Computed values

| Formula | System | Theory | Remark | Result |
|---|---|---|---|---|
| [RuF2(H2O)4]2+ (solvent: water) | octahedral structure, 2S + 1 = 3 | B3LYP-D4/C-PCM with 12 explicit outer waters | a structure keeps a stray imaginary mode | mean bond length from Ru to F 1.877 Å; mean bond length from Ru to water 2.026 Å; number of hydrogen bonds donated to the outer waters 8; number of hydrogen bonds accepted from the outer waters 1 |
| aqueous [RuOF4(H2O)] | octahedral, triplet | B3LYP-D4/C-PCM with 12 explicit outer waters | spin-contaminated | mean bond length from Ru to F 1.893 Å; mean bond length from Ru to oxo 1.693 Å; mean bond length from Ru to water 1.989 Å; number of hydrogen bonds donated to the outer waters 2; number of hydrogen bonds accepted from the outer waters 2 |
| [RuF(H2O)5]+ (solvent: water) | octahedrally coordinated, singlet spin state | B3LYP-D4/C-PCM with 12 explicit outer waters | - | mean bond length from Ru to F 2.157 Å; mean bond length from Ru to water 2.152 Å; number of hydrogen bonds donated to the outer waters 10; number of hydrogen bonds accepted from the outer waters 7 |
| [RuF2(OH)(H2O)3] (solvent: water) | octahedral structure, 2S + 1 = 2 | B3LYP-D4/C-PCM with 12 explicit outer waters | - | mean bond length from Ru to F 2.010 Å; mean bond length from Ru to hydroxide 1.970 Å; mean bond length from Ru to water 2.104 Å; number of hydrogen bonds donated to the outer waters 6; number of hydrogen bonds accepted from the outer waters 5 |
| [RuF3(H2O)3]- (solvent: water) | octahedrally coordinated, singlet spin state | B3LYP-D4/C-PCM with 12 explicit outer waters | - | mean bond length from Ru to F 2.134 Å; mean bond length from Ru to water 2.161 Å; number of hydrogen bonds donated to the outer waters 6; number of hydrogen bonds accepted from the outer waters 9 |
| aqueous [RuOF4(OH)]⁻ | octahedral, singlet | B3LYP-D4/C-PCM with 12 explicit outer waters | a closed shell was kept, though an open one is lower | mean bond length from Ru to F 1.954 Å; mean bond length from Ru to oxo 1.631 Å; mean bond length from Ru to hydroxide 1.845 Å; number of hydrogen bonds donated to the outer waters 1; number of hydrogen bonds accepted from the outer waters 3 |